With PBE, we obtain for Zn4Hg4S4Te3Se (P3m1) an atomic volume of 27 Å3/atom.
Calculations on Zn3CdS4 (P-43m) with Stillinger-Weber (force field) yield a bulk modulus of 85 GPa.